DFT results

| Crystal | Space group | Case | Method | Remark | Result |
|---|---|---|---|---|---|
| amorphous In-Ga-Zn oxide (In:Ga:Zn = 3:1:1) | - | H atom (neighbours Ga at 1.58 Å (which has 3 O), In at 2.23 Å (4 O); nearest O at 2.29 and 2.47 Å) at an O vacancy holding one H (charge 0; as H on metal; the missing O was bonded to 2 In, 1 Ga and 1 Zn; nearest metals In at 2.0 Å, In at 2.1 Å, In at 2.5 Å, Zn at 2.6 Å and Ga at 3.2 Å) | r2SCAN | a learned potential made the glass; this form is never the stable one in HSE06 | local s spin magnetization inside the PAW sphere 0.013 electrons |
| bare (110) face of NiAl | - | C atom (in C4F4; bonded to F and C, and to Ni and Al of the surface) of reacted hexafluorobutadiene (split into 2 × F (on Al) and C4F4 (on Al and Ni)), adsorbed at a surface density of 1.08 × 10¹⁴ per cm² | r2SCAN ΔSCF on r2SCAN+rVV10 geometries | not checked against measurements; other products may be lower | C 1s binding energy shift with respect to C bound to 2 F and another C in gaseous C4F6 (adsorbate-free surface's work function added) -5.74 eV; initial-state contribution to the C 1s core-level shift relative to C bonded to 2 F and C in gas-phase C4F6 (work function of the adsorbate-free surface added) -2.44 eV; final-state part of ΔBE(C 1s) vs. C bonded to 2 F and C in C4F6(g) (work function Φ of the adsorbate-free surface added) -3.30 eV |
| acetylacetonate adlayer on the Al/Rh-terminated RhAl(110) slab | - | 1.01 nm² cell, acac: acetylacetonate | RPBE//rev-vdW-DF2 | not checked against measurements; the surface itself rearranges | E_f/adsorbate (mean) at 4.9 per nm², gas references CH4, H2O and H2 7.29 eV |
| H-terminated Si0.5Ge0.5(100)-(2×1) (one H per dimer atom) | - | Cl atom (bonded to Ge of the surface) of reacted SOCl2 (split into ClOS (on Si) and Cl (on Ge)), adsorbed at a surface density of 0.82 × 10¹⁴ per cm² | PBEsol ΔSCF on r2SCAN+rVV10 geometries | its lab check passed, but had no case like this; one random arrangement of the alloy; other products may be lower | Cl 2p3/2 binding energy (referenced to the vacuum level of the adsorbate-free surface, calibrated to one measured line) 203.33 eV |
| monolayer MoS2 on a polar monolayer of CuGaP2Se6 | - | 2×2 on 1×1 cells, the polar layer strained to fit, the polar layer's dipole towards MoS2, which lies on its side with the Cu | rev-vdW-DF2 with spin-orbit coupling | not checked against measurements | energy of the MoS2 valence-band top with respect to the polar layer's valence-band top -0.455 eV; valence-band maximum (VBM) energy of MoS2 aligned to the vacuum beneath the polar layer -6.261 eV; conduction band edge difference (MoS2 minus polar layer) 0.324 eV; MoS2 CB edge vs. vacuum below the polar layer -4.579 eV |
| gas-phase abstraction Ru(C2H5)Cp(CO)2 + H → Ru(C2H4)Cp(CO)2 + H2 | - | - | PW6B95-D3(BJ)//ωB97X-D3(BJ) | the same calculation in ωB97M-V missed its lab check on transition metals' reaction enthalpies | enthalpy of reaction at 298 K -59.2 kJ mol⁻¹ |
| amorphous indium gallium zinc oxide with an atomic ratio of In:Ga:Zn = 3:1:2 | - | O atom (neighbours Ga at 1.85 Å (which has 5 O), Zn at 1.97 Å (4 O), Zn at 2.02 Å (4 O), In at 2.25 Å (4 O); 2.87 Å from the defect) at an O vacancy (charge 0; the missing O was bonded to 2 In and 1 Ga; nearest metals In at 1.5 Å, In at 1.6 Å, Ga at 2.9 Å, Ga at 3.1 Å and In at 3.4 Å), broadened by 1 eV, energy scale aligned to the experimental peak of ZnO | r2SCAN with half a core hole | not checked against measurements; a learned potential made the glass; it may ionize in a larger cell; includes a lasting rearrangement of the glass | O K-edge σ_abs at peak 1 of 3 1.07 Mb; σ_peak (O K-edge, 2nd of 3 peaks) 0.74 Mb; O K-edge XANES intensity at the top of peak 3 of 3 (as a cross section) 0.81 Mb |
| pair of neutral Y and Bi atoms in vacuum | - | lowest-energy state found, zero impact parameter, as a function of c.m. collision energy | scalar-relativistic MP2 | not checked against measurements | distance of closest approach at 300 eV 0.999 angstrom; distance of closest approach at 1000 eV 0.742 angstrom; distance of closest approach at 3000 eV 0.538 angstrom |
| elemental silicon | Fd-3m, cubic | slip by 1/2[1-10] on (110) | HSE06 on r2SCAN geometries | not checked against measurements | unstable SFE with out-of-plane relaxation only 2200 mJ/m² |
| amorphous Si3N4 with 4.3 NH2 and 4.3 NH per nm² | - | reaction N-H* + Ru(EtCp)(dmpd) → N-Ru(EtCp)* + Hdmpd (Ru(EtCp)(dmpd) = (2,4-dimethylpentadienyl)(ethylcyclopentadienyl)ruthenium), 1.16 nm² cell, gas at 10 Pa | transition-state theory on ωB97M-V//r2SCAN+rVV10 | r2SCAN+rVV10 missed its lab check on sticking probabilities; crowded by its periodic images; its edge-sharing tetrahedra may be unusually reactive; one patch of a glass that a learned potential made; the saddle may be that of another motion; the slab has a lower form | Arrhenius activation energy of the surface reaction starting from the adsorbed state at 250 °C 1.56 eV; log10 of the first-order rate constant for reaction of the adsorbed species, in s⁻¹, at 250 °C -1.5; decadic logarithm of the reverse reaction rate constant, k in s⁻¹, at 250 °C 7.5; log10 of the gross forward rate per site in s⁻¹ at 250 °C, not corrected for the reverse reaction -6.0 |
| an O vacancy near the interface of HfO2/SiO2 on Si(001) | - | 2.6 Å into the amorphous SiO2 from interface 1, the upper (001) face of Si against SiO2, total charge 0, reaction: among the atoms of Si-Si + HF, a step that breaks F-H and forms Hf-O, O-Hf, Si-H and Si-F | r2SCAN | one path at one site in one model; not checked against measurements | EFS relative to neutral site + HF(g) -3.52 eV |
| gas-phase reaction BCl3 + HF → BFCl2 + HCl | - | - | r2SCAN-D4//PBE0-D3(BJ) | - | reaction enthalpy at 298 K -61.6 kJ mol⁻¹ |
| amorphous ternary oxide containing indium and zinc in a mole ratio of 5 to 1 | - | O atom (of a hydroxyl; neighbours Zn at 2.01 Å (which has 4 O), In at 2.12 Å (5 O); H at 0.971 Å; 0.97 Å from the defect) at interstitial H (charge -1; as a hydroxyl; nearest metals Zn at 2.4 Å, Zn at 2.5 Å, In at 2.7 Å, In at 2.7 Å and In at 3.5 Å) | r2SCAN ΔSCF | a learned potential made the glass; it may ionize in a larger cell; metals trap two of the electrons, and in HSE06 such forms are almost never as stable as charge +1; includes a lasting rearrangement of the glass; without the cell's charged background, about 0.2 eV higher per unit of positive charge | O 1s core-level shift (CLS) from the mean O binding energy in the pristine film 1.38 eV |
| tetragonal SrTiO3 | I4/mcm | Cu on Ti's site, charge -2, spin 1/2, about C1 symmetry, nucleus: O with 1 Ti at 1.81 Å, 1 Cu at 2.10 Å and 4 Sr at 2.59 to 2.87 Å, 2.1 Å from the atom with the most spin, mean of 2 alike | PBEsol on HSE06 geometries | some of the distortion may be the host's own | a_iso(¹⁷O) -6.92 MHz; anisotropic ¹⁷O hyperfine coupling constant b (A∥ = a + 2b) -3.57 MHz; ¹⁷O NQCC -0.48 MHz; site spin magnetisation (Voronoi-cell integration) 0.017 electrons |
| wurtzite zinc monoxide | P63mc, hexagonal | Cu replacing Zn complexed with a H interstitial defect, charge state 0 | r2SCAN | - | Bader atomic charge at a single Zn site (distance to defect centre: 3.3 Å) 1.27 e; mean Bader charge per atom for 2 Zn atoms lying 3.4 Å from the defect center 1.27 e; mean Bader charge per atom for 2 Zn atoms lying 3.5 Å from the defect center 1.26 e; Bader atomic charge at a single O site (distance to defect centre: 3.7 Å) -1.27 e; Bader atomic charge at a single O site (distance to defect centre: 4.0 Å) -1.27 e |
| low-density non-crystalline InGaZnO4 (mass density 5.24 g/cm³) | - | O atom (bonded to 1 In, 1 Ga and 1 Zn; 2.87 Å from the defect) at an O vacancy (charge 0; the missing O was bonded to 2 In, 1 Ga and 1 Zn; nearest metals Ga at 1.6 Å, Zn at 1.7 Å, In at 2.5 Å, In at 3.2 Å and Ga at 3.8 Å) | LAK on r2SCAN geometries | such values missed their lab check; a learned potential made the glass | ¹⁷O QCC (C_Q) 4.92 MHz |